[r2SCAN] Ti5C4O [C2/m, #12]: mean interband ε″ (800–2500 nm) = 12
[r2SCAN] Li3CmBi2 [P-3m1, #164]: ε2^inter(0.5 eV) = 0.60, ε2^inter(0.75 eV) = 0.67, ε2^inter(1 eV) = 5.1, ε2^inter(1.25 eV) = 11, ε2^inter(1.5 eV) = 12, ε2^inter(2 eV) = 14
[r²SCAN+rVV10] rubidium cadmium indium iodide (RbCdInI4) [P21/m, #11]: mean Bader charge on rubidium atoms = 0.83 e, mean Bader charge on cadmium atoms = 0.78 e, mean Bader charge on indium atoms = 0.68 e, mean Bader charge on iodine atoms = -0.57 e
[r²SCAN shifted to the HSE06 gap] Hf-Fe-Pt-Bi compound Hf2FePtBi2 [I-42d, #122]: long-wavelength index of refraction = 4.36, high-frequency dielectric constant = 19.0, refractive index at 589 nm = 5.74, birefringence in the long-wavelength limit = 0.045, optical birefringence at 589 nm = 1.114, direct absorption edge (α = 1 μm⁻¹) = 0.92 eV
[r2SCAN] rubidium barium osmium oxide (RbBa2OsO5) [Immm, #71]: electron density-of-states effective mass = 9.8 m₀, electron effective density of states (Nc) at 300 K = 7.6e+20 cm^-3, E(next same-spin CB) − E(lowest CB) = 0.07 eV, mh* = 11 m₀, hole density-of-states effective mass = 15 m₀, Nv at 300 K = 1.4e+21 cm^-3
[HSE06] NaBeBO3 [P-1, #2]: theoretical band gap = 6.65 eV
[r²SCAN+rVV10] C34H20F4O2 [P-1, #2]: elastic stiffness constant C24 = 3.8 GPa, elastic stiffness constant C25 = 6.3 GPa, elastic stiffness constant C26 = 6.1 GPa, elastic stiffness constant C34 = 5.8 GPa, elastic stiffness constant C35 = -8.9 GPa, elastic stiffness constant C36 = -5.1 GPa
[r2SCAN] alluaudite-like Na3In2(PO4)3: mean Bader atomic volume of sodium = 8.8 Å^3, mean Bader atomic volume of indium = 11.5 Å^3, mean Bader atomic volume of phosphorus = 2.8 Å^3, mean Bader atomic volume of oxygen = 15.2 Å^3
[r2SCAN] Sc-Ni-Ir compound Sc4Ni3Ir [Pmmm, #47]: shear elastic modulus = 55.0 GPa, Young modulus = 145 GPa, Poisson coefficient = 0.31, D_calc = 7.16 g/cm³, B = 130 GPa, universal elastic anisotropy index = 0.10
[HSE06] cesium rubidium fluoride (Cs2Rb3F6) [C2/m, #12]: theoretical energy gap for one spin direction = 8.04 eV
[r²SCAN+rVV10] SrAg2TeSe4 [Imma, #74]: N(EF) including spin-orbit coupling = 0.21 per eV per atom
[r2SCAN] RbLiSiF6 [P312]: atomic volume = 14.6 Å3/atom